{"formula": "CuAl2-type iron distannide", "case": "Nb substitutional on Fe, 25% Nb-doped", "xc": "r2SCAN meta-GGA", "remark": "not the ground state", "DOS near E_F (about ±0.4 eV) [states/eV per atom]": 0.550, "degree of spin polarisation around E_F [%]": -5.43, "net magnetic moment of the simulation cell (spin only) [μ_B]": 6.054, "maximum local spin moment [μ_B]": 2.621}
{"formula": "GaPdNb₆", "sg": "Pm3̄", "case": "Si substitutional on Ga, 1 of 4 replaced", "xc": "r2SCAN meta-GGA", "DOS near E_F (about ±0.4 eV) [states/eV per atom]": 1.153}
{"formula": "CuZnLi₅", "sg": "C2", "xc": "vdW-DF-C09", "DOS near E_F (about ±0.4 eV) [states/eV per atom]": 0.372}
{"formula": "Zn₂Ca₃Sr₂", "sg": "P1̄", "case": "neutral antisite Sr on the Ca sublattice (3-fold site), 35-atom supercell", "xc": "r2SCAN meta-GGA", "DOS near E_F (about ±0.4 eV) [states/eV per atom]": 1.077}
{"formula": "CaPd2P2", "sg": "P2/m", "case": "neutral Ca vacancy, 30-atom cell", "xc": "r2SCAN+SOC", "DOS near E_F (about ±0.4 eV) [states/eV per atom]": 0.365}
{"formula": "SnAl₃Nb₁₂", "sg": "Pmmm", "case": "neutral Al vacancy defect (site 1 of 2), 32-atom supercell", "xc": "HSE06 hybrid DFT", "DOS near E_F (about ±0.4 eV) [states/eV per atom]": 0.911}
{"formula": "PtCoFe₉Mn", "sg": "P4mm", "case": "Cu substitutional on Fe (site 2 of 6), 1 of 18 replaced", "xc": "r2SCAN+rVV10", "DOS near E_F (about ±0.4 eV) [states/eV per atom]": 0.593, "degree of spin polarisation around E_F [%]": -53.04, "net magnetic moment of the simulation cell (spin only) [μ_B]": 58.73, "maximum local spin moment [μ_B]": 3.349}
{"formula": "Zr₄C₂SiSn", "sg": "P6̄m2", "case": "neutral C vacancy defect, 32-atom supercell", "xc": "DFT (PBEsol)", "DOS near E_F (about ±0.4 eV) [states/eV per atom]": 0.439}
{"formula": "tellurium", "sg": "Pm3̄m", "case": "Sb at a substitutional site, 1 of 64 replaced", "xc": "HSE06 hybrid DFT", "DOS near E_F (about ±0.4 eV) [states/eV per atom]": 0.515}
{"formula": "Al₄NbZr", "sg": "F4̄3m", "case": "neutral Al vacancy defect, 24-atom supercell", "xc": "r2SCAN-L", "DOS near E_F (about ±0.4 eV) [states/eV per atom]": 0.317}
{"formula": "Nb4InSiC2", "sg": "P-6m2", "xc": "optB88-vdW", "DOS near E_F (about ±0.4 eV) [states/eV per atom]": 0.452}
{"formula": "Zn₈Cu₃Ca₃", "sg": "C2/m", "xc": "BEEF-vdW", "DOS near E_F (about ±0.4 eV) [states/eV per atom]": 0.431}
{"formula": "TiWCo3Al3", "sg": "P-4m2", "xc": "DFT (PBEsol)", "DOS near E_F (about ±0.4 eV) [states/eV per atom]": 1.015, "degree of spin polarisation around E_F [%]": 0.56, "maximum local spin moment [μ_B]": 0.149}
{"formula": "CaCuO2", "sg": "P4/mmm", "case": "neutral Li interstitial, 32-atom cell", "xc": "DFT-LDA", "DOS near E_F (about ±0.4 eV) [states/eV per atom]": 0.163}
{"formula": "B27 CuY", "case": "neutral interstitial Cu, 32-atom supercell", "xc": "HSEsol", "DOS near E_F (about ±0.4 eV) [states/eV per atom]": 0.569}
{"formula": "Rh₆VTi₅", "sg": "Immm", "xc": "DFT (PBEsol)", "DOS near E_F (about ±0.4 eV) [states/eV per atom]": 0.765}
{"formula": "Pt₆MoMg", "sg": "P4/mmm", "case": "neutral antisite Mo on the Pt sublattice (next to 4 Mg and 8 Pt), 32-atom supercell", "xc": "HSE12s", "DOS near E_F (about ±0.4 eV) [states/eV per atom]": 0.541}
{"formula": "Zn₃Sr(100) slab", "sg": "C2/m", "case": "6.1 Å thick film", "xc": "BEEF-vdW", "DOS near E_F (about ±0.4 eV) [states/eV per atom]": 0.631}
{"formula": "Mg₁₇Ba₂", "sg": "R3̄m", "xc": "r2SCAN meta-GGA", "DOS near E_F (about ±0.4 eV) [states/eV per atom]": 0.478}
{"formula": "MnNi6Zn", "sg": "P4/mmm", "case": "neutral Ni vacancy (site 1 of 2), 32-atom cell", "xc": "r2SCAN+rVV10", "DOS near E_F (about ±0.4 eV) [states/eV per atom]": 0.739, "degree of spin polarisation around E_F [%]": -43.73, "net magnetic moment of the simulation cell (spin only) [μ_B]": 26.36, "maximum local spin moment [μ_B]": 3.629}
{"formula": "Al₅Rh₄Ir", "sg": "P4/mmm", "xc": "r2SCAN+SOC", "DOS near E_F (about ±0.4 eV) [states/eV per atom]": 0.290}
{"formula": "NiZr₆Si₅", "sg": "C2/m", "case": "dopants close together", "xc": "HSE06 hybrid DFT", "DOS near E_F (about ±0.4 eV) [states/eV per atom]": 0.450}
{"formula": "ZrMg₁₄Ca", "sg": "P4/mmm", "xc": "r2SCAN meta-GGA", "DOS near E_F (about ±0.4 eV) [states/eV per atom]": 0.542}
{"formula": "Nb2WReSe8", "sg": "Pmm2", "case": "neutral Re-on-Se antisite (site 4 of 4), 24-atom cell", "xc": "rVV10", "DOS near E_F (about ±0.4 eV) [states/eV per atom]": 0.379, "net magnetic moment of the simulation cell (spin only) [μ_B]": 0.000, "maximum local spin moment [μ_B]": 0.000}
{"formula": "IrCu7", "sg": "Fm-3m", "case": "neutral Ir vacancy, 32-atom cell", "xc": "HSE06 hybrid DFT", "DOS near E_F (about ±0.4 eV) [states/eV per atom]": 0.309}
{"formula": "SnZnCSe", "sg": "I2₁2₁2₁", "case": "As substitutional on Se, 25% As-doped", "xc": "TPSS", "DOS near E_F (about ±0.4 eV) [states/eV per atom]": 0.245}
{"formula": "Hg₃Ta", "sg": "Pm3̄m", "xc": "DFT (PBEsol)", "DOS near E_F (about ±0.4 eV) [states/eV per atom]": 0.403}
{"formula": "AlNiRuTi", "sg": "F4̄3m", "case": "Mn substitutional on Ni, 1 of 8 replaced", "xc": "r2SCAN+rVV10", "DOS near E_F (about ±0.4 eV) [states/eV per atom]": 0.540}
{"formula": "Zr2InC", "sg": "R-3m", "case": "Mg substituting for In, 1 in 7", "xc": "r2SCAN meta-GGA", "DOS near E_F (about ±0.4 eV) [states/eV per atom]": 0.361}
{"formula": "In₂CuPd₅", "sg": "Pbam", "xc": "HSEsol", "DOS near E_F (about ±0.4 eV) [states/eV per atom]": 0.238}
{"formula": "omega-phase titanium", "case": "Li at a substitutional site (14-fold site), 11.1% Li-doped", "xc": "DFT-LDA", "DOS near E_F (about ±0.4 eV) [states/eV per atom]": 1.116}
{"formula": "InPt₃Sr₂Ge₄", "sg": "P4̄m2", "case": "neutral Sr vacancy defect, 30-atom supercell", "xc": "HSE06 hybrid DFT", "DOS near E_F (about ±0.4 eV) [states/eV per atom]": 0.360}